Simulation summary

We ran r²SCAN+rVV10 on a film of Os (0001) on ZrO$_2$ (210) (polar orthorhombic hafnia structure) and found that its interfacial distance is 1.81 Å.
We ran r²SCAN+rVV10 with HSE06 band edges on a film of CoAl (110) on Ta$_3$N$_5$ (110) (pseudobrookite type) and found that its Schottky barrier Φ$_n$ is 0.23 eV.
We ran r²SCAN with HSE06 band edges on Ir on diamond (110) (remark: this method failed its lab check) and found that its Schottky barrier Φ$_n$ is 4.10 eV and its Schottky barrier Φ$_p$ is 1.20 eV.
When a film of CoAl (110) on HfSi (210) (FeB type) is calculated with r²SCAN+rVV10, the interface separation energy is 3.22 J m-2, the min(W$_{sep}$, 2γ_metal) is 3.22 J m-2, the contact angle θ is 78 deg and the interfacial distance is 1.82 Å.
When the interface between largely disordered Y and HfSiO$_4$, with 7 O/nm² at the interface is calculated with r2SCAN meta-GGA (remark: a learned potential made the glass; this method failed its lab check), the effective work function is 3.635 eV.
When a Sb$_2$Te$_2$Se/PtS$_2$ van der Waals heterostructure is calculated with r²SCAN+rVV10, the E$_b$ is 15.54 meV/Å^2, the interlayer distance is 3.419 Å and the interface dipole potential step is -0.237 eV.
When TaSi2 on Si(111), with segregated H is calculated with r²SCAN with HSE06 band edges (remark: this method failed its lab check), the Schottky barrier Φ$_n$ is 0.45 eV and the Schottky barrier Φ$_p$ is 0.67 eV.
We ran dielectric-dependent PBE0 on Ti$_{0.8}$Y$_{0.2}$O$_{1.63}$N$_{0.18}$ on top of 4H-SiC (remark: a learned potential made the glass) and found that its calculated E$_g$ of the dielectric is 3.944 eV.
We ran r²SCAN+rVV10 with HSE06 band edges on CdZnTe$_2$ (001) (P$\bar{4}$m2) [zincblende (100)] with a TaMoN (001) (P4/nmm) overlayer (remark: this method failed a lab check: a barrier's change between two metals on one substrate) and found that its Schottky barrier Φ$_n$ is -0.06 eV and its Schottky barrier Φ$_p$ is 1.59 eV.
We ran a dielectric-dependent hybrid with spin–orbit coupling on NaTaO3/Ba0.5Sr0.5TiO3 on KTaO3(001) and found that its valence band offset E$_v$(NaTaO$_3$) − E$_v$(Ba$_{0.5}$Sr$_{0.5}$TiO$_3$) is -0.388 eV, its calculated band gap of NaTaO$_3$ is 4.064 eV and its calculated band gap of Ba$_{0.5}$Sr$_{0.5}$TiO$_3$ is 3.223 eV.
When Hf$_3$Ge (100) (P4$_2$/n) covered by LaRu$_2$ (100) (Fd$\bar{3}$m) is calculated with r²SCAN+rVV10, the work of separation per unit area is 4.31 J m-2, the minimum distance across the interface d$_{min}$ is 2.46 Å and the work function difference (LaRu$_2$ minus Hf$_3$Ge) is 0.05 eV.
We ran r²SCAN+rVV10 with HSE06 band edges on Fm-3m Ba2MgWO6(110) on F-43m SiGe(110) and found that its valence band offset E$_v$(Ba$_2$MgWO$_6$) − E$_v$(SiGe) is -3.91 eV and its conduction band offset E$_c$(Ba$_2$MgWO$_6$) − E$_c$(SiGe) is -0.63 eV.